Simulation summary

Task: estimate the r²SCAN+D3(BJ) result for AcCuO₆Te (P312).
Answer: largest spin moment on one atom 1.031 μB

Task: estimate the HSE06 result for a thallium-for-lead substitution (Tl_Pb) in FeNbO₆Pb₂ (I4/mmm) (1 of 6 replaced) (remark: not the ground state).
Answer: largest spin moment on one atom 4.170 μB

Task: estimate the HSE06 result for a sulfur-for-chlorine substitution (S_Cl) (12-fold site) in Ba₂Cl₆Sr (P-62m) (8.33% S-doped) (remark: doubtful).
Answer: largest spin moment on one atom 0.785 μB

Q: What does HSE06 give for a chromium-for-silicon substitution (Cr_Si) in BaSiO₃ (barium metasilicate) (P2₁2₁2₁) (1 of 8 replaced) (remark: doubtful: two programs disagree under PBEsol)?
A: The largest spin moment on one atom is 1.607 μB.

Task: estimate the PBEsol+U+D3 result for orthorhombic CuGeO3 (Pmma) (remark: not the ground state).
Answer: largest spin moment on one atom 0.696 μB

Task: estimate the HSE06 result for the B₂CoMn (010) surface (Pmc2₁) (slab thickness = 4.0 Å).
Answer: largest spin moment on one atom 3.852 μB

Q: What does PBEsol+D3(BJ) give for a neutral aluminum vacancy (V_Al) (site 2 of 3) in AlAs₂Ga (P3m1) (48-site supercell)?
A: The largest spin moment on one atom is 0.182 μB.

Task: estimate the HSE06 result for the (100) surface of Fe5O8 (C2/m) (4.8 Å film).
Answer: largest spin moment on one atom 3.825 μB

Q: What does OFR2 give for F₆GaInMn (P312)?
A: The largest spin moment on one atom is 4.574 μB.

Q: What does r2SCAN give for the InMnScSe₃ (110) surface (Cmcm) (slab thickness = 7.4 Å) (remark: not the ground state)?
A: The largest spin moment on one atom is 4.237 μB.

Task: estimate the r²SCAN+rVV10 result for the CdCl₆InTi (11-20) surface (P312) (slab thickness = 13.2 Å).
Answer: largest spin moment on one atom 0.863 μB

Q: What does r2SCAN give for CaCrO₇P₂ (P-1) (remark: not the ground state)?
A: The largest spin moment on one atom is 3.285 μB.